Computed values

EtSH adsorbed on bare α-Al2O3(1-102), coverage 0.82 per nm², reacted: split into C2H5S (on Al) and H (on O), 1 S-H bond opened by r²SCAN+rVV10 (remark: not checked against measurements; other products may be lower) → reactive adsorption energy from the gas (negative if exothermic) -1.57 eV
acetic acid adsorbed on GaN(0001), with H on three in four of the top Ga atoms, coverage 0.95 per nm², reacted: C2H5O2 (with H from the surface, on Ga) by r²SCAN+rVV10 (remark: not checked against measurements; the slab has an unscreened polarization field; other products may be lower) → reactive adsorption energy from the gas (negative if exothermic) -1.96 eV